Calculated properties

Calculations on interstitial W in monoclinic HfO2 (space group P21/c) (charge -3, spin 1/2, about C1 symmetry, nucleus: W with 4 O at 2.09 to 2.23 Å and 6 Hf at 2.57 to 2.75 Å, part of the defect and with the most spin) with DD-PBE0 on HSE06 geometries (remark: transition-metal guests' couplings missed their lab check; this charge is never the stable one; the orbital term is left out, and may be large; the isotropic part lacks core polarization) yield an anisotropic ¹⁸³W hyperfine coupling constant b (A∥ = a + 2b) of 24.1 MHz.